We ran DFT (r2SCAN) on zirconium orthosilicate in I4_1/amd and found that its calculated least direct gap is 5.44 eV. When SrSi4O9 in P321 is calculated with hybrid DFT (HSE06), the calculated least direct gap is 6.63 eV. We ran hybrid DFT (HSE06) on La3NS3 in Pnma and found that its calculated least direct gap is 2.10 eV and its calculated band gap with spin-orbit coupling is 2.08 eV. We ran hybrid DFT (HSE06) on Ba2Zr3RuF20 in P1 and found that its calculated least direct gap is 2.65 eV. When AgInTeSe in I2_12_12_1 is calculated with HSE06+D3, the calculated least direct gap is 1.04 eV, the calculated band gap with spin-orbit coupling is 0.86 eV, the density is 6.04 g/cm³ and the energy above competing phases is 18 meV/atom. We ran hybrid DFT (HSE06) on NdBi2O4Cl in P4/mmm (remark: 4f levels left out) and found that its calculated least direct gap is 2.70 eV and its calculated band gap with spin-orbit coupling is 2.11 eV. When ZnBeGe2N4 in I-4 is calculated with hybrid DFT (HSE06), the calculated least direct gap is 3.86 eV. We ran hybrid DFT (HSE06) on LaSb3O9 in Cmcm and found that its calculated least direct gap is 3.56 eV. We ran hybrid DFT (HSE06) on Ga2SeO6 in P4_2/mnm and found that its calculated least direct gap is 2.42 eV and its calculated band gap with spin-orbit coupling is 2.42 eV. When Tl2HgSiTe4 in I-42m is calculated with hybrid DFT (HSE06), the calculated least direct gap is 1.03 eV and the calculated band gap with spin-orbit coupling is 0.77 eV. When In2SeS in P3m1 is calculated with hybrid DFT (HSE06), the calculated least direct gap is 2.02 eV. When MgGeBr4 in R-3m is calculated with HSE06+D3, the calculated least direct gap is 3.33 eV, the calculated band gap with spin-orbit coupling is 3.11 eV, the density is 4.26 g/cm³ and the energy above competing phases is 15 meV/atom. When MnCr2Se4 in C2/m is calculated with DFT (r2SCAN), the calculated least direct gap is 0.95 eV. We ran hybrid DFT (HSE06) on Rb2GeTeO6 in Imma and found that its calculated least direct gap is 1.79 eV and its calculated band gap with spin-orbit coupling is 1.71 eV. When Mg2Si2As3P in C2 is calculated with hybrid DFT (HSE06), the calculated least direct gap is 1.84 eV, the calculated band gap with spin-orbit coupling is 1.80 eV, the density is 3.29 g/cm³ and the energy above competing phases is 3 meV/atom. When ZrNF in P21/m is calculated with hybrid DFT (HSE06), the calculated least direct gap is 3.14 eV and the calculated band gap with spin-orbit coupling is 3.01 eV. When BaSn3O4 in P-62c is calculated with hybrid DFT (HSE06), the calculated least direct gap is 2.52 eV. We ran HSE06+D3 on TlBrF in Pm and found that its calculated least direct gap is 3.12 eV, its calculated band gap with spin-orbit coupling is 2.84 eV, its density is 6.58 g/cm³ and its energy above competing phases is 24 meV/atom. When ScInSe2 in R-3m is calculated with DFT (r2SCAN), the calculated least direct gap is 0.95 eV. When CaAl2Sb2O7 in R32 is calculated with hybrid DFT (HSE06), the calculated least direct gap is 4.70 eV, the calculated band gap with spin-orbit coupling is 4.35 eV, the density is 4.07 g/cm³ and the energy above competing phases is 43 meV/atom. We ran hybrid DFT (HSE06) on Zn3BeO4 in I-42m and found that its calculated least direct gap is 3.41 eV. When hemimorphite (Zn4Si2O7(OH)2·H2O) is calculated with hybrid DFT (HSE06), the calculated least direct gap is 5.45 eV. When Sc2GeS4 in Pnma is calculated with DFT (r2SCAN), the calculated least direct gap is 1.45 eV. When CaSc2O4 (Pnma) is measured, the density is 3.89 g/cm³. We ran hybrid DFT (HSE06) on calcium scandium oxide in Pnma and found that its calculated least direct gap is 5.25 eV, its density is 3.92 g/cm³ and its energy above competing phases is -7 meV/atom.